Al2ZrTe4Cl2 (P-3m1), element: Te
functional: DFT-r2SCAN
average Te 3d5/2 screening shift: 0.89 eV

CuCdSeI (P-3m1)
functional: r2SCAN+D4
theoretical density: 5.69 g cm⁻³

RhPdH4 (P4/mmm)
functional: DFT-r2SCAN
formation energy from the elements: -0.01 eV/atom

potassium Kurrol's salt (KPO3) (P21/c)
functional: DFT-HSE06
computed E_g^dir: 7.02 eV

ZnBe4Se5 (I-4m2)
functional: DFT-HSE06
computed energy band gap: 3.41 eV

Li2BeH4 (lithium tetrahydroberyllate) (Fd-3m)
functional: the Bethe-Salpeter equation for an X-ray absorption spectrum (on r2SCAN's bands)
σ_abs at the first Be K-edge XAS peak (BSE): 16.5 Mb

K2CaSnCl6 (Fm-3m)
functional: DFT-HSE06
computed E_g^dir: 4.37 eV

Li6MoN4 (P42/nmc)
functional: DFT-HSE06
computed E_g^dir: 3.97 eV
theoretical density: 3.02 g cm⁻³

ordered K0.5Li0.5BeF3 (I41/a)
functional: DFT-HSE06
computed E_g^dir: 9.35 eV

K2ZnO2 (Ibam)
functional: DFT-r2SCAN
maximum zone-center phonon frequency without the nonanalytic correction: 496 cm^-1
Raman scattering efficiency of the strongest peak above 50 cm⁻¹: 21.7 10⁻⁹ per cm and steradian
total Raman dS/dΩ (non-LO modes with ω > 50 cm⁻¹): 102.1 10⁻⁹ per cm and steradian
area of the most intense Raman band as a percentage of the total spectral area: 21 %

ZnAl2As4 (P21)
functional: DFT-r2SCAN
r2SCAN electronic dielectric constant: 9.71

GaAlGeO5 (Cc)
functional: DFT-r2SCAN
theoretical density: 5.53 g cm⁻³
energy relative to the most stable decomposition products: 31 meV atom⁻¹
energy of cohesion: 5.41 eV/atom

LiHSe (Ama2)
functional: DFT-r2SCAN
computed energy band gap: 3.17 eV

Li2AgBr2Cl (P-3m1)
functional: PBEsol, Reuss's bound at 300 K
Reuss-averaged bulk modulus at 300 K (PBEsol): 28.8 GPa

CaAl4 (I4/mmm)
functional: DFT-r2SCAN
phonon-limited resistivity at 300 K along the most conductive direction (r2SCAN): 18.42 μΩ·cm

CoMnO4 (Cmmm)
functional: DFT-r2SCAN
theoretical density: 5.56 g cm⁻³
energy relative to the most stable decomposition products: 28 meV atom⁻¹
energy of cohesion: 4.75 eV/atom